{"formula": "orthorhombic strontium aluminum hafnium oxide (SrAl2HfO6)", "sg": "No. 44", "case": "-1.6% biaxial strain parallel to (001)", "xc": "PBE", "electron effective mass m* [mₑ]": 1.18}
{"formula": "rhombohedral GeTiO3", "sg": "No. 148", "xc": "rev-vdW-DF2", "electron effective mass m* [mₑ]": 1.51}
{"formula": "Cs2AgSbCl6 double perovskite", "sg": "Fm-3m", "case": "+2% biaxial strain in the (110) plane, other dimensions held", "xc": "PBEsol", "remark": "doubtful", "electron effective mass m* [mₑ]": 0.35}
{"formula": "InNbC2", "sg": "P63mc", "xc": "r²SCAN", "electron effective mass m* [mₑ]": 0.43}